Calculated properties

LAK gives Sr on the Ba site in Ba4 Sb3 (I-43d) (1 in every 16 substituted) a density of states within about 0.4 eV of the Fermi energy of 0.949 states/eV per atom. DFT-r2SCAN gives Cd3 Cs1 Li1 O4 (Cm) a hole conductivity effective mass (directional harmonic mean) of 0.956 m0, an isotropic shear modulus μ (Hill approximation) of 27.64 GPa, an E_Hill of 73.97 GPa, a ν_VRH of 0.338 and an aggregate compressional wave velocity V_P of 4.254 km/s. DFT-r2SCAN predicts that Hf3 O8 Ti1 (Immm) has an isotropic shear modulus μ (Hill approximation) of 108.9 GPa, an E_Hill of 281.6 GPa, an energy of mixing ΔE_mix (reference states: TiO2 and HfO2, both in space group P42/mnm) of 20.00 meV per atom, a ν_VRH of 0.293, an aggregate compressional wave velocity V_P of 6.741 km/s and a polycrystalline transverse sound velocity of 3.646 km/s. HSE12 gives the (110) surface of ScTiAg4 (P4/mmm) (9.7 Å film) a workfunction of 3.89 eV. r²SCAN+SOC predicts that Cd on the Au site in Au2 Pt7 Sr3 (C2/m) (1 in every 6 substituted) (remark: doubtful: it includes the strain energy of another functional's geometry) has a ΔE_sub of -0.16 eV. DFT-r2SCAN gives neutral H in an interstitial position in As1 Ca2 K2 P1 (P4mm) (24-atom supercell) a maximum change in position of a host atom of 0.510 Å. DFT-PBEsol predicts that B4 Fe3 Ni1 (Imm2) has a density of states within about 0.4 eV of the Fermi energy of 0.586 states/eV per atom, a spin polarization near E_F of -48.45 % and a largest atomic spin magnetic moment of 1.344 μ_B. DFT-HSE06 gives Mg2 Pb1 Sn1 Te4 (P2/m) a calculated bandgap energy of 0.16 eV. DFT-r2SCAN gives the (010) surface plane of B4 Nb2 Sc1 (Immm) (t_film = 5.0 Å) an average nearest-neighbour interatomic distance of 2.054 Å, a slab thickness between the outermost nuclei of 3.417 Å and a closest atom–atom distance of 1.797 Å. DFT-PBEsol gives Ag1 Au3 In1 (C2/c) a theoretical density of 15.30 g/cm³, an average nearest-neighbour interatomic distance of 2.887 Å and an In–neighbour distance averaged over the 12 closest atoms of 2.926 Å. SG4 gives Te on the S site (site 2 of 2) in B2 Cu2 S3 Se1 (C2) (1 in every 12 substituted) a ΔE_sub of 1.64 eV. DFT-HSE06 predicts that Cr1 Cs4 Te4 (I-42m) has a largest atomic spin magnetic moment of 3.008 μ_B. r²SCAN+D4+SOC gives an atomically thin sheet of Al1 As1 S1 Si1 (P3m1) (2-layer) a hole conductivity effective mass (directional harmonic mean) of 0.183 m0. SevenNet-l3i5 (machine-learned potential) predicts that Bi4Se3O4 (Amm2) has a bulk modulus B_0 of 75 GPa. DFT-r2SCAN gives a neutral vacant Ag site (site 3 of 7) in Ag14 Ge1 Sn1 (Amm2) (32-atom supercell) a mean radial shift ⟨Δr⟩ of the defect's first neighbours (negative if inward) of -0.027 Å and a maximum change in position of a host atom of 0.086 Å. r²SCAN+rVV10 gives Sn on the P site (4-fold site) in P3 Sr2 Zn2 (P-1) (1 in every 12 substituted) (remark: doubtful: it includes the strain energy of another functional's geometry) a ΔE_sub of 2.15 eV.